## α-aluminum oxide, Hf(Al), charge state 0, 1 unpaired electron, defect density 1e20 cm⁻³, isotropic average
HSE06 (partly with r2SCAN force constants) + T-matrix and Boltzmann transport results
remark: the same calculation in r2SCAN missed its lab check; leaves out scattering by the defect's spin or reorientation; may not be converged in the phonon mesh; the force constants are rough
κL (300 K, defect mass perturbation only): 26.7 W/(m K)
κL (300 K, defect IFC perturbation only): 30.2 W/(m K)

## 4H-silicon carbide [P63mc], Zn(Si), polytype 4H, site Si_h, q = -2, N_def = 1E20 cm^-3, carrier scattering excluded, direction-averaged
HSE06 (partly with r2SCAN force constants) + T-matrix and Boltzmann transport results
remark: the same calculation in r2SCAN missed its lab check on dopants that give free carriers; the defect's scattering is probably a little low; from a small supercell, whose images affect the defect strongly
κL (300 K, defect IFC perturbation only): 332 W/(m K)

## indium gallium zinc oxide (ZnInGaO4) [R3m], Ta(Ga), ordered approximant, net defect charge +2 e, 1×10²⁶ defects/m³, e-ph scattering omitted
PBEsol (partly with r2SCAN force constants) + T-matrix and Boltzmann transport results
remark: the same calculation in r2SCAN missed its lab check on dopants that give free carriers; the defect's scattering is probably a little low; the real, disordered material conducts heat much less well
in-plane (⊥ c) lattice thermal conductivity at 300 K: 20.2 W/(m K)
phonon thermal conductivity parallel to the c-axis at T = 300 K: 16.0 W/(m K)

## w-aluminum nitride, vanadium substituting for Al, charge state 0, 2 unpaired spins, defect concentration 1e20 cm⁻³, isotropic average
HSE06 (partly with r2SCAN force constants) + T-matrix and Boltzmann transport results
remark: the same calculation in r2SCAN missed its lab check; leaves out scattering by the defect's spin or reorientation
κL (300 K, defect mass perturbation only): 244 W/(m K)
κL (300 K, defect IFC perturbation only): 255 W/(m K)

## diamond (C), Mn on C's site, charge +1, 2 unpaired electrons, no free-carrier scattering, 1e20 defects/cm³
r2SCAN + T-matrix and Boltzmann transport results
remark: this method missed its lab check on dopants that give free carriers; leaves out scattering by the defect's spin or reorientation
κL (300 K, defect mass perturbation only): 680 W/(m K)
κL (300 K, defect IFC perturbation only): 769 W/(m K)

## cubic boron nitride, N vacancy, defect charge +3, concentration 1e20 cm⁻³, carrier-phonon scattering not included
HSE06 (partly with r2SCAN force constants) + T-matrix and Boltzmann transport results
remark: the same calculation in r2SCAN missed its lab check on dopants that give free carriers; the defect's scattering is probably a little low; a lower structure may have been missed; this charge state may not be the stable one
lattice thermal conductivity κL at 300 K for a boundary mean free path of 20 nm: 45.7 W/(m K)
lattice thermal conductivity κL at 300 K for a boundary mean free path of 100 nm: 92.8 W/(m K)
lattice thermal conductivity κL at 300 K for a boundary mean free path of 1000 nm: 163 W/(m K)